{"formula": "amorphous form of InGaZnO4", "case": "In atom (bonded to 4 O; 3.01 Å from the defect) at an O vacancy (charge +2; the missing O was bonded to 2 In and 1 Zn; nearest metals In at 2.2 Å, Ga at 2.4 Å, Zn at 2.7 Å, Ga at 3.0 Å and In at 3.0 Å)", "xc": "DFT-r2SCAN", "remark": "such values missed their lab check, which had only other elements; a learned potential made the glass", "C_Q (e²qQ/h) of ¹¹⁵In [MHz]": 421, "electric field gradient asymmetry parameter": 0.07}
{"formula": "a-InZnO (In:Zn = 1:1)", "case": "In atom (bonded to 5 O; 2.85 Å from the defect) at interstitial H (charge +1; as a hydroxyl; nearest metals Zn at 2.3 Å, Zn at 2.5 Å, In at 2.7 Å, Zn at 2.7 Å and In at 2.9 Å)", "xc": "LAK on r²SCAN geometries", "remark": "such values missed their lab check, which had only other elements; a learned potential made the glass; includes a lasting rearrangement of the glass", "C_Q (e²qQ/h) of ¹¹⁵In [MHz]": -230}
{"formula": "amorphous InGaZnO_x (In/Ga/Zn molar ratio 10/1/1)", "case": "In atom (bonded to 6 O; 3.72 Å from the defect) at interstitial H (charge -1; as H on metal; nearest metals In at 1.8 Å, In at 2.1 Å, In at 2.9 Å, In at 2.9 Å and In at 3.2 Å)", "xc": "HSE06 on r²SCAN geometries", "remark": "such values missed their lab check, which had only other elements; a learned potential made the glass; usually not the lowest form at this charge", "C_Q (e²qQ/h) of ¹¹⁵In [MHz]": -175}
{"formula": "amorphous InGaZnO_x (In/Ga/Zn molar ratio 4/2/3)", "case": "In atom (neighbours O at 2.15, 2.16, 2.17, 2.30 and 2.31 Å; H at 1.85 Å; nearest metal Ga at 3.12 Å; 1.85 Å from the defect) at an O vacancy holding two H (charge 0; as two H on metals; the missing O was bonded to 4 In; nearest metals In at 2.1 Å, In at 2.2 Å, In at 2.6 Å, In at 2.6 Å and In at 3.3 Å)", "xc": "HSE06 on r²SCAN geometries", "remark": "such values missed their lab check, which had only other elements; a learned potential made the glass; the sign means little, as η is near 1", "C_Q (e²qQ/h) of ¹¹⁵In [MHz]": -233, "electric field gradient asymmetry parameter": 0.96}
{"formula": "amorphous In-Ga-Zn oxide (In:Ga:Zn = 5:1:3)", "case": "In atom (bonded to 6 O at 2.09 to 2.26 Å), defect-free, quenched sample 1", "xc": "r²SCAN with semicore states", "remark": "such values missed their lab check, which had only other elements; a learned potential made the glass", "C_Q (e²qQ/h) of ¹¹⁵In [MHz]": 137}
{"formula": "amorphous InGaZnO_x (In/Ga/Zn molar ratio 4/1/1)", "case": "In atom (bonded to 6 O; 2.90 Å from the defect) at an O vacancy holding one H (charge -1; as H on metal; the missing O was bonded to 2 In and 1 Ga; nearest metals In at 1.7 Å, In at 1.8 Å, In at 2.1 Å, In at 3.0 Å and In at 3.6 Å)", "xc": "DFT-r2SCAN", "remark": "such values missed their lab check, which had only other elements; a learned potential made the glass; it may ionize in a larger cell; metals trap two of the electrons, and in HSE06 such forms are almost never as stable as charge +1; the sign means little, as η is near 1", "C_Q (e²qQ/h) of ¹¹⁵In [MHz]": 135, "electric field gradient asymmetry parameter": 0.92}
{"formula": "amorphous InGaZnO_x (In/Ga/Zn molar ratio 3/1/2)", "case": "In atom (with a share of the trapped electrons; neighbours O at 2.16, 2.20, 2.30 and 2.37 Å; nearest metal In at 2.81 Å; 4.07 Å from the defect) at interstitial H (charge -1; as a hydroxyl; nearest metals In at 2.6 Å, In at 2.7 Å, In at 3.0 Å, In at 3.0 Å and In at 3.1 Å)", "xc": "DFT-r2SCAN", "remark": "such values missed their lab check, which had only other elements; a learned potential made the glass; the structure isn't a minimum in HSE06; it may ionize in a larger cell; metals trap two of the electrons, and in HSE06 such forms are almost never as stable as charge +1; includes a lasting rearrangement of the glass", "C_Q (e²qQ/h) of ¹¹⁵In [MHz]": 259, "electric field gradient asymmetry parameter": 0.79}
{"formula": "amorphous InGaZnO_x (In/Ga/Zn molar ratio 2/1/3)", "case": "In atom (with a share of the trapped electrons; neighbours O at 2.05, 2.27, 2.29 and 2.58 Å; nearest metal Zn at 2.59 Å; 4.78 Å from the defect) at an O vacancy holding one H (charge -1; as H on metal; the missing O was bonded to 2 In and 2 Zn; nearest metals Zn at 1.9 Å, In at 1.9 Å, Zn at 2.3 Å, In at 2.6 Å and Zn at 3.7 Å)", "xc": "DFT-r2SCAN", "remark": "such values missed their lab check, which had only other elements; a learned potential made the glass; it may ionize in a larger cell; metals trap two of the electrons, and in HSE06 such forms are almost never as stable as charge +1", "C_Q (e²qQ/h) of ¹¹⁵In [MHz]": -494, "electric field gradient asymmetry parameter": 0.45}